First-principles data

Crystal & Symmetry & Functional & Distance to the next valence band [eV] \\
\hline
BaP4Te2 & Pnma & r²SCAN+rVV10 & 0.03 \\